Computed values

Calculations on a (311) slab of cubic NbIr₃ (Pm-3m) (3.5 Å film) with hybrid DFT (HSE06) yield an electron work function of 4.52 eV.
Calculations on a film, in (311) orientation, of IrSn₂ (about 8 Å thick) with hybrid DFT (HSE06) yield an electron work function of 4.62 eV.
Calculations on a (101) slab of tetragonal Hf₄VGa₃ (I4/mcm) (11.6 Å film) with HSEsol yield an electron work function of 3.81 eV.
Calculations on a film, in (001) orientation, of TiTaSn (about 7 Å thick, with Sb for the outermost Sn) with optB86b-vdW yield an electron work function of 3.65 eV.
With DFT (LDA), we obtain for the (110) surface of Sn2MnTe4 (C2/m) (11.7 Å film) an electron work function of 4.78 eV.
With DFT (r2SCAN), we obtain for a (110) film of Ti3W2Zn (about 9 Å thick, with Hf for the outermost Ti) an electron work function of 4.52 eV.
With DFT (r2SCAN), we obtain for a (100) slab of orthorhombic Ta₃Pd (Cmmm) (8.6 Å film) an electron work function of 4.01 eV.
With DFT (LDA), we obtain for a (110) film of PtPdCu2 (about 8 Å thick, with Ag for the outermost Cu) an electron work function of 5.17 eV.
With WC, we obtain for a (110) slab of monoclinic NbAs₂ (niobium diarsenide) (C2/m) (9.3 Å film) an electron work function of 5.04 eV.
Calculations on a nanosheet of monoclinic NaOsOCl₄ (C2/m) (1 layer) with rev-vdW-DF2 yield an electron work function of 7.04 eV.
Calculations on a (101) slab of tetragonal Rh₂PdSi₂ (P4/mbm) (10.3 Å film) with hybrid DFT (HSE06) yield an electron work function of 4.74 eV.
With DFT-PBEsol, we obtain for a (010) slab of orthorhombic CoNiAs (Pnma) (3.5 Å film) an electron work function of 4.66 eV.
Calculations on a (001) slab of monoclinic Ti₈C₂N (C2/m) (4.5 Å film) with DFT (r2SCAN) yield an electron work function of 4.24 eV.
Calculations on the (110) surface of USb (Pm-3m) (10.4 Å film) with hybrid DFT (HSE06) yield an electron work function of 3.99 eV.
With DFT (r2SCAN), we obtain for a film, in (110) orientation, of MgCo₃Al₂ (about 8 Å thick, with Ga for the outermost Al) (remark: doubtful) an electron work function of 3.99 eV.
Calculations on a (11-20) slab of hexagonal Sc₃Zr (P-6m2) (6.5 Å film) with DFT-PBEsol yield an electron work function of 3.12 eV.